At the r2SCAN level, the Si vacancy (V_Si) near the SiO2/4H-SiC(1-100) interface (3.8 Å into the 4H-SiC from interface 2, at a site bonded to 4 C) (remark: one site in one model; a metastable level in HSE06; the defect moves or rebonds away from this site; the same calculation in HSE06 missed its lab check) shows a transition level above valence band of 4H-SiC (0/-1) of 1.52 eV.